Simulation summary

gaseous InH2(tBu), name: (tert-butyl)dihydridoindium by binary-encounter-Bethe (BEB) theory on G0W0 levels//ωB97X-D3(BJ) (remark: not checked against measurements) => σ$_{ion}$ (total, electron impact, 70 eV) 17.4 Å², σ$_{ion}$ (total, electron impact, 100 eV) 16.8 Å², σ$_{ion}$ (total, electron impact, 200 eV) 13.3 Å², σ$_{ion}$ (total, electron impact, 500 eV) 7.89 Å², σ$_{ion}$ (total, electron impact, 1000 eV) 4.82 Å²
amorphous In-Ga-Zn-O (In:Ga:Zn = 1:1:4), O atom (neighbours Ga at 1.88 Å (which has 4 O), Zn at 1.95 Å (4 O), In at 2.16 Å (6 O)), defect-free, quenched sample 6, 1 eV broadening, energy scale calibrated to ZnO's measured peak by r2SCAN with half a core hole (remark: such values missed their lab check; a learned potential made the glass) => E$_{onset}$ (O K-edge, σ = 0.25 Mb) 531.70 eV, intensity-weighted mean energy of the O K-edge absorption (528–548 eV) 538.64 eV, O K-edge XAS peak position (1st of 3 peaks) 533.5 eV, O K-edge XAS peak position (peak 2 of 3) 534.9 eV, O K-edge absorption peak energy (3rd of 3 peaks) 538.1 eV
interstitial N at the coincidence interface of NiAl(110) with N-terminated wurtzite AlN(000-1), one solute atom per 0.93 nm², matched at 8:11 surface cells, rotated by 12.4°, AlN strained by 3.7% and -2.7% by RPBE (remark: not checked against measurements; an idealized interface, with no sites tried inside the AlN) => segregation energy for the energetically preferred site, interstitial solute in bulk NiAl as reference (negative = stable segregation) -2.03 eV
Ti$_{30}$Si$_{45}$C$_{25}$ (amorphous), melt-quenched by PBEsol (remark: some light atoms bonded to each other; not fully relaxed; a learned potential made the glass) => shortest C–C distance 1.36 angstrom, separation of the closest C–Ti pair 1.98 angstrom, separation of the closest C–Si pair 1.82 angstrom, shortest Ti–Ti distance 2.69 angstrom, separation of the closest Ti–Si pair 2.43 angstrom, shortest Si–Si distance 2.30 angstrom
beta-Ga2O3 (space group C2/m), Ca on Ga's site next to N on O's site, charge +3, spin 1/2, on the O site with 3 Ga at a mean 1.91 Å and the Ga site with 6 O at a mean 2.00 Å, about C1 symmetry, nucleus: N with 2 O at 1.33 to 1.36 Å and 1 Ga at 2.24 Å, part of the defect and with the most spin by HSE06 => ¹⁴N isotropic hyperfine coupling constant 43.0 MHz, dipolar hyperfine coupling T of ¹⁴N (A∥ = A$_{iso}$ + 2T) 38.7 MHz, e²Qq/h (¹⁴N) 4.50 MHz, asymmetry of the EFG tensor 0.38, Voronoi spin population of the atom 0.641 electrons, s contribution to the site's PAW-sphere spin magnetisation 0.023 electrons
Pd_n cluster (n = 4) adsorbed on a 1T-phase HfS$_2$ monolayer, lowest form found, unreacted with the surface by PBEsol (remark: the same calculation in r2SCAN+rVV10 missed its lab check; rests on an intact structure that is metastable against reacting with the surface) => energy to split into supported clusters of 2 and 2 atoms 0.12 eV
Al(C$_2$H$_5$)$_3$ on the Al-terminated (100) surface of NiAl by rev-vdW-DF2 (remark: this method missed its lab check; some starts fell apart, so it may be short-lived) => ΔE$_{ads}$ (negative for stable adsorption) -1.50 eV, E$_{form}$ (ref. Al(s), CH$_4$(g), H$_2$(g)) 2.90 eV
amorphous In-Ga-Zn oxide (In:Ga:Zn = 3:2:1), In atom (bonded to 5 O; 2.73 Å from the defect) at interstitial H (charge +1; as a hydroxyl; nearest metals Ga at 2.5 Å, In at 2.6 Å, In at 2.7 Å, In at 2.8 Å and In at 2.8 Å) by LAK on r2SCAN geometries (remark: such values missed their lab check, which had only other elements; a learned potential made the glass; the sign means little, as η is near 1) => QCC C_Q for In-115 212 MHz